dangling bond of N3≡Ga• type near the SiO₂ interface with both polar faces of GaN, 0.7 Å into the GaN from interface 1, the Ga face, (0001), of GaN against SiO2, total charge 0, reaction: Ga• + H2 → Ga-H + H; r²SCAN + harmonic transition-state theory (remark: one path at one site in one model; the released atom ends up bonded, not free; the reactants have a lower arrangement; only H's modes are counted; no tunnelling; not checked against measurements); ratio of forward rate constants for H and D, kf(H)/kf(D), at 125 °C: 4.6; ratio of forward rate constants for H and D, kf(H)/kf(D), at 400 °C: 2.8
Zn_Sn point defect in unsupported puckered 2D SnSe; HSE06 hybrid DFT (remark: such sites, shapes and spins missed their lab check); total spin moment, charge state +2: 0.0 Bohr magnetons; distance from Zn to the nearest Se atom, charge state q = +2: 2.49 angstrom; Bader partial charge on the Zn atom, cell charge +2: 0.84 e; total spin moment, charge state 0: 0.0 Bohr magnetons; distance from Zn to the nearest Se atom, charge state q = 0: 2.38 angstrom; Bader partial charge on the Zn atom, cell charge 0: 0.80 e
gaseous TaClBr, name: bromochlorotantalum; binary-encounter-Bethe (BEB) theory on Hartree-Fock orbitals with an ωB97M-V threshold (remark: not checked against measurements; Hartree-Fock's electronic state may differ from DFT's; a ground state's spin is unsure); ionization rate constant Kiz for Maxwellian electrons at Te = 2 eV: 8.2e-16 m³/s; ionization rate constant Kiz for Maxwellian electrons at Te = 3 eV: 5e-15 m³/s; ionization rate constant Kiz for Maxwellian electrons at Te = 5 eV: 2.6e-14 m³/s; ionization rate constant Kiz for Maxwellian electrons at Te = 10 eV: 1.1e-13 m³/s
Cu2O(100) with 5.6 bridging OH per nm² (a model of copper's native oxide), reaction Ru(EtCp)2 → C14H17Ru* + H* (by C-H scission; Ru(EtCp)2 = bis(ethylcyclopentadienyl)ruthenium) at a full inhibitor layer of aniline (bound by aniline + OH* → C6H6N* + H2O; 4.2 per nm²), 1.43 nm² cell, gas at 10 Pa; transition-state theory on r²SCAN+rVV10 (remark: not checked against measurements; a surface atom is drawn up, over an unknown barrier; from a constrained structure, not a true saddle; with estimated vibrations); Arrhenius activation energy for reaction from the adsorbed state (250 °C): 3.50 eV; log10 of the first-order pre-exponential factor for reaction of the adsorbed species in s⁻¹ at 250 °C: 14.0; log10[k(250 °C)/s⁻¹] for the adsorbed precursor state reacting: -19.7; log10 of the reaction probability per impingement at T = 250 °C: -32.3
aqueous-phase reaction of HF plus H₃O⁺ with the gallium silicate model cluster Ga(OH)₂(H₂O)–OSi(OH)₃ that breaks the Ga–O bond, 3 further explicit waters, etchant at 1 mol/L, its parts already together, a path on which the metal first binds the new group; ωB97M-V/SMD//B3LYP-D4 (remark: this method missed its lab check; the change with temperature is unreliable; the metal has fewer neighbors than in many solids, so may react far more easily than its film; the metal may hold too few waters; ωB97M-V's barriers on metals are below measured ones; forms with a further bridge, which can be much lower, were left out); Gibbs free energy barrier at 80 °C (largest rise from the reactants or any preceding minimum): 40.0 kJ/mol; log10 of the Eyring rate constant per bond (s⁻¹) at 80 °C and 1 M preassociated etchant: 6.9
gaseous SiF3(OEt), name: ethoxytrifluorosilane; PBE0-D3(BJ)//ωB97X-D3(BJ) (remark: not checked against measurements; the ion is at best metastable); vertical detachment energy of the anion: 1.82 eV
a-In-Ga-Zn-O (In:Ga:Zn = 1:1:4) containing an O_i defect, at a site where it rests at charge 0 as a peroxide ion, with O bonded to Zn at 2.00 Å, In at 2.23 Å, and O bonded to Zn at 1.97 Å, Zn at 1.98 Å, Fermi level at the conduction band minimum, against ½O2; r2SCAN meta-GGA (remark: a learned potential made the glass; not checked against measurements, and a related check on crystals missed; one site in one model; includes a lasting rearrangement of the glass); formation energy in charge state -2: -1.07 eV
Sn on In's site with added H near the interface of amorphous HfO2 on amorphous In2O3, 0.3 Å into the amorphous In2O3 from interface 1; HSE06 hybrid DFT (remark: one site in one model; not checked against measurements); binding energy of H relative to a free H atom (positive if bound), charge state +1 before and after binding: 1.63 eV
(112̄3) symmetric tilt boundary about the [11̄00] axis in hexagonal close-packed Ru; DFT (PBEsol) (remark: not checked against measurements); W_sep (work of separation): 5.49 J/m²
non-crystalline InGaZnO₄ formed by cooling at 3 kelvin per picosecond, Ga atom (bonded to 4 O; 3.51 Å from the defect) at an O vacancy (charge 0; the missing O was bonded to 2 In and 1 Zn; nearest metals In at 1.8 Å, In at 1.9 Å, Zn at 2.0 Å, Ga at 3.0 Å and Zn at 3.4 Å); HSE06 on r²SCAN geometries (remark: such values missed their lab check; a learned potential made the glass); NQCC C_Q for Ga-71: -25.0 MHz
exchange reaction In(CH₃)₃(g) + SiH(CH₃)₃(g) → InH(CH₃)₂(g) + Si(CH₃)₄(g); ωB97X-D3(BJ); singlet TS entropy relative to isolated reactants (T = 298 K, p = 1 bar): -193.6 J/(mol K); ZPVE term in the enthalpy barrier for the singlet channel with respect to infinitely separated reactants: 7.9 kJ/mol
gaseous Mo(O2CH)2, name: bis(formato)molybdenum; PBE0-D3(BJ)//ωB97X-D3(BJ) (remark: not checked against measurements; a ground state's spin is unsure); adiabatic electron affinity EA_ad (anion undergoes rearrangement): 0.73 eV; anion VDE (rearranged anion structure): 2.76 eV
Ge-Ge bond-breaking attack of HF₂⁻(aq) on the Ge(GeH₃)(OH)₂-GeH₃ cluster model of germanium, 3 further explicit waters, etchant at 1 mol/L, an alternative to the lowest path found, direct path with no adduct; ωB97M-V/C-PCM//B3LYP-D4 (remark: this method missed its lab check; ωB97M-V's barriers for Ge and SiGe are far above those from measured etch rates); Gibbs free energy barrier at 25 °C (largest rise from the reactants or any preceding minimum): 129.7 kJ/mol
zinc-blende SiGe (F-43m), interstitial Si, an ordered alloy, charge -1, spin 1/2, about C1 symmetry, nucleus: Si with 4 Si at 2.35 to 2.46 Å and 1 Ge at 2.53 Å, part of the defect, 2.53 Å from the atom with the most spin; HSE06 hybrid DFT (remark: the state is in doubt; probably depends on the cell's size); spin-up minus spin-down electron count in the atom's Voronoi cell: 0.031 electrons; atomic s spin population ρs (PAW sphere): -0.003 electrons; local p-channel spin population (PAW-sphere projection): -0.007 electrons; d-orbital spin population in the atom's PAW sphere: 0.011 electrons
the gas-phase dissociation AlMe(OH)2⁺ → AlMe(OH)⁺ + OH; ωB97M-V//ωB97X-D3(BJ) (remark: not checked against measurements); dissociation energy D_0: 2.29 eV
an adatom of Ni on free-standing monolayer 1T-PtSe2; r²SCAN+rVV10; favoured charge state q for EF in the middle of the gap: 0.00 e
a parallel bilayer of BN with its upper layer shifted 1/6 of the cell's long diagonal from Ab Ab stacking, at -4% biaxial strain, sites lettered from the bottom, anions in capitals, Ab Bc is at 1/3; r²SCAN+rVV10 (remark: not checked against measurements); energy relative to Ab Bc stacking: 13.32 meV per unit cell; interlayer spacing d (between the facing atomic planes): 3.406 angstrom; electrostatic potential offset between vacuum plateaus (top minus bottom): 23.1 mV
wurtzite AlN with Lu on 4.17% of the cation sites, stress-free, one quasi-random Al46Lu2N48 cell; DFT-LDA (remark: the same calculation in r2SCAN+rVV10 missed its lab check); electromechanical coupling coefficient k_t²: 8.9 %
amorphous 1:2:1 indium-gallium-zinc oxide, O atom (bonded to 2 Ga and 1 Zn at 1.85 to 1.95 Å), defect-free, quenched sample 3; r2SCAN meta-GGA (remark: such values missed their lab check; a learned potential made the glass); C_Q (e²qQ/h) of ¹⁷O: 5.11 MHz; quadrupolar asymmetry: 0.60
polar o-HfO₂ with 3.12% of the cations replaced by Ba and 1.56% of the O sites left vacant as compensation, (111) film at -3% biaxial strain, one quasi-random Hf31BaO63 cell, uniform polarization reversal with oxygen crossing the cation planes, through Pbcm; r²SCAN+rVV10 (remark: this method missed its lab check; real films switch at far lower fields); ideal coercive field from the steepest point of the switching energy profile, forward: 17.2 MV/cm; intrinsic coercive field from max. dE/dP along the path, backward switching: 20.2 MV/cm
H-modified Cu(111) (13.7 H nm⁻² added to the bare surface), recoil ejection of Cu from the surface, kick along the outward normal to the Cu atom, which has 9 Cu-Cu and 3 Cu-H bonds to the surface and lies 0.79 Å below the highest atom, 0.66 nm² cell at 0 K, one trajectory after a recoil of 5.653 eV; r²SCAN molecular dynamics; potential energy gain after 13.95 fs: 0.28 eV; potential energy gain after 24.95 fs: 0.78 eV; potential energy gain after 40.35 fs: 1.66 eV; potential energy gain after 55.75 fs: 2.65 eV; potential energy gain after 73.35 fs: 3.68 eV; potential energy gain after 97.55 fs: 4.56 eV
single Cs atom on suspended single-layer 1H-NbS₂ with one V_S in the top face; RPBE on rev-vdW-DF2 geometries (remark: the same calculation in r2SCAN+rVV10 missed its lab check; a site away from the opening is lower); E_sheet + E_free atom − E_sheet+atom at the most stable site: 3.05 eV; most favourable site energy, adatom on the perfect sheet taken as zero: 0.26 eV
NH₃/a-SiO₂ (dried surface, strained exposed Si, 1.4 free OH nm⁻²), coverage 0.69 per nm², intact; RPA@PBEsol//r²SCAN+rVV10 (remark: the same calculation in CCSD(T)-corrected RPA+rSE missed its lab check; one small patch, and a learned potential made the glass; the surface is metastable, as it has a lower form); adsorbate binding energy Eb (more negative = stronger binding): -1.48 eV
isolated slab with 5 metal-atom layers built from bulk P21/c ZrO₂ in the (111) orientation, with 1 HF taken up on each face per 49 Å² cell; PBEsol on r²SCAN+rVV10 geometries (remark: not checked against measurements); surface energy γ (mean of both faces, relative to the crystal and free HF at 0 K): 0.62 J/m²; energy with respect to the bulk monoclinic (P21/c) phase and isolated HF at 0 K: 190.4 meV per cation; total-energy change on adsorption per HF added to the pristine slab (negative if stabilizing): -2.053 eV